Calculated properties

## amorphous InGaZnO₄, O atom (of a hydroxyl; neighbours Zn at 2.03 Å (which has 4 O), In at 2.19 Å (5 O), Zn at 2.42 Å (5 O); H at 0.977 Å; 0.98 Å from the defect) at interstitial H (charge +1; as a hydroxyl; nearest metals Ga at 2.3 Å, Zn at 2.5 Å, Zn at 2.5 Å, In at 2.6 Å and Zn at 2.7 Å)
LAK on r2SCAN geometries results
remark: such values missed their lab check; a learned potential made the glass
electric quadrupole coupling constant C_Q of the O-17 nucleus: -5.85 MHz
η_Q: 0.71